Simulation summary

Ce3 N8 Pu1 Sr4 (R3̄m, no. 166); HSE06; calculated E$_{gap}$ 1.47 eV